First-principles data

crystal & space group & case & method & remark & result \\
\hline
pristine RuAl (110) facet & - & surface Ru atom (bonded to 6 Al and 4 Ru, and to S of the adsorbate; 0.1 Å above the adsorbate-free surface's top heavy atom; one of 2 alike) beside intact adsorbed BuSH, θ = 1.00 nm⁻² & r2SCAN ΔSCF on r2SCAN+rVV10 geometries & its lab check passed, but had no case like this; its calibration, in a metal, may not carry over; at best metastable, as a reacted form is lower & core-level Ru 3d5/2 binding energy (from the Fermi level, calibrated to one measured line) 278.90 eV \\
a-InGaZnO4 model prepared by cooling at 270 K/ps & - & O atom (bonded to 2 In, 1 Ga and 1 Zn; to 2 In and 1 Ga without the defect; 3.74 Å from the defect) at interstitial H (charge +1; as a hydroxyl; nearest metals Zn at 2.3 Å, Zn at 2.4 Å, Ga at 2.5 Å, Ga at 2.8 Å and In at 3.2 Å) & LAK on r2SCAN geometries & such values missed their lab check; a learned potential made the glass & quadrupole coupling C_Q of ¹⁷O 4.54 MHz \\
4H-SiC & P6_3mc, #186 & chlorine substituting for carbon next to vanadium substituting for silicon, 4H polytype, charge -1, Cs symmetry, atom: the defect's Cl, with 3 Si and 1 V as neighbours & HSE06 at r2SCAN's lattice & - & single-atom (Einstein) wavenumber (stiffest axis, with all other atoms held) 309 cm-1 \\
hydrogen interstitial embedded in the layer of an unsupported 2H-MoS2 monolayer & - & - & HSE06 & the same atoms are lower as another defect; not checked against measurements & formation energy when neutral (from H2 gas) 1.85 eV \\
α-cristobalite SiO2 cut along the (101) plane and hydroxylated to 4.9 Q³ Si–OH groups per nm² & - & etch step (*O)3SiF + HCl(g) + H2O(g) → (*O)2SiClF + *OH + H2O(g) (HCl breaking the Si-O back bond, with H2O as the proton's relay), lateral cell size: 1.63 nm² & transition-state theory on rev-vdW-DF2//r2SCAN+rVV10 & r2SCAN+rVV10 missed its lab check on barriers; a lower adsorbed state, with the proton already passed, may exist; the products lie above the transition state & log10 of the rate constant of crossing the barrier in s⁻¹ (from the adsorbed state, 25 °C) -15.3; log10 of the rate constant of crossing the barrier in s⁻¹ (from the adsorbed state, 250 °C) -3.2; log10 of the rate constant of crossing the barrier in s⁻¹ (from the adsorbed state, 600 °C) 3.2 \\
Al2O3 on (0001) Al0.25Ga0.75N & - & mean line of the regular Al atoms inside the Al0.25Ga0.75N in a stack & r2SCAN ΔSCF on HSE06 geometries & one small model of the interface; the glass has partly ordered & core-level Al 2p binding energy (from the valence band maximum of Al0.25Ga0.75N, calibrated to one measured line) 71.99 eV \\
gas-phase dissociative ionization e⁻ + Zn(iPr) → Zn + iPr⁺ + 2 e⁻ & - & - & CCSD(T)//ωB97X-D3(BJ) & not checked against measurements & thermochemical threshold energy at 0 K 7.83 eV \\
bare Cu(111) vs. a-SiO2 (4.1 OH/nm²) & - & initial uptake of trichloro(cyclopentadienyl)hafnium after the inhibitor (dimethylamino)trimethylsilane (100 Pa; a full layer wherever it stays), under 10 Pa of precursor & transition-state theory on r2SCAN+rVV10 (no better than guessing on published processes) & this method missed its lab check on sticking probabilities; first steps on ideal surfaces, not a film's selectivity; one patch of a glass that a learned potential made; the limits are for a further step that takes 1 s or no time; the slab has a lower form; this approach missed its lab check on selectivity; uptake on SiO2 may be too high & lower limit of log10 of the uptake rate on Cu(111) over that on SiO2 (150 °C) 20.9; lower limit of log10 of the uptake rate on Cu(111) over that on SiO2 (250 °C) 14.8; upper limit of log10 of the uptake rate on Cu(111) over that on SiO2 (150 °C) 23.8; upper limit of log10 of the uptake rate on Cu(111) over that on SiO2 (250 °C) 20.5 \\
Al in place of one Co atom 0.2 Å below the Al/Co-terminated CoAl(110) surface & - & - & RPBE on rescaled rev-vdW-DF2 geometries & the same calculation in rev-vdW-DF2 missed its lab check on pure metals & substitution energy (Al taken from solid Al, Co returned to ferromagnetic solid Co) -0.04 eV; segregation energy (from the like site 4.1 Å deep, negative if this site is favored) -1.67 eV \\
NMe3 adsorbed on hydroxylated α-Al2O3(0001), with 15.3 bridging OH per nm² & - & coverage 0.73 per nm², intact & HSE06-D3//r2SCAN+rVV10 & not checked against measurements & adsorption energy (negative if bound) -0.67 eV \\
wurtzite GaN alloyed with La at 33.3% of the cation sites & - & (0001) epitaxial film, -2% biaxial strain, alloy modeled by one Ga32La16N48 SQS & r2SCAN+rVV10 & - & effective coordination number of Ga 3.9; mean bond length of Ga 1.968 Å; effective coordination number of La 4.1; mean bond length of La 2.371 Å; effective coordination number of N 3.1; mean bond length of N 2.005 Å \\
an O vacancy near the interface of amorphous HfO2 on amorphous InGaZnO4 & - & 1.5 Å into the amorphous HfO2 from interface 2, total charge 0, reaction: the O vacancy + H2 → 2 H on its cations & HSE06 & one path at one site in one model; not checked against measurements & reverse barrier 1.10 eV \\
N on O's site in amorphous In-Ga-Zn oxide (In:Ga:Zn = 2:1:2) & - & at an O site originally bonded to Ga at 1.82 Å, Ga at 1.85 Å, Zn at 1.98 Å & HSE06 & a learned potential made the glass; not checked against measurements, and a related check on crystals missed; one site in one model & reaction energy of filling the O vacancy (negative if favourable) (from ½N2, charge 0 when empty and -1 when filled, Fermi level at the conduction band minimum) 0.22 eV; reaction energy of filling the O vacancy (negative if favourable) (from ½N2, charge +2 when empty and -1 when filled, Fermi level at the conduction band minimum) 0.76 eV \\
substitutional N at the O site in a-InGaZnO with In:Ga:Zn = 10:1:1 & - & in place of an O atom that was bonded to four In atoms at 2.15, 2.15, 2.21 and 2.21 Å & DD-PBE0 & a learned potential made the glass; not checked against measurements, and a related check on crystals missed; one site in one model & transition level below conduction band (+1/-1) 1.30 eV; transition level above valence band (+1/-1) 1.47 eV \\
Ru & P63/mmc & interstitial Cl, under 1 bar each of HCl and H2, if no compound forms & r2SCAN+rVV10 on rescaled r2SCAN geometries & not checked against measurements; the small cell strains the interstitial, raising its energy & log10 of the solubility in Cl atoms per host atom (100 °C) -109.9; log10 of the solubility in Cl atoms per host atom (400 °C) -63.3; log10 of the solubility in Cl atoms per host atom (800 °C) -41.6 \\
amorphous indium gallium zinc oxide (In:Ga:Zn = 4:1:1 in atomic ratio) with interstitial hydrogen & - & 174-atom model no. 7, E_F = E_CBM, chemical potential from ½H2 & DD-PBE0 & a learned potential made the glass; not checked against measurements; corrected for the glass's own relaxation & formation energy at the most stable site (charge +1) -0.93 eV \\